Simulation summary

PBE+D3(BJ) run on claudetite I (As2O3), two-dimensional crystal, 2-layer stack finished: electron affinity = 2.03 eV
GGA-PBEsol run on trigonal SnGe3 in P3m1, No. 156, (11-20) facet, slab thickness 4.2 Å, H-passivated finished: electron affinity = 2.87 eV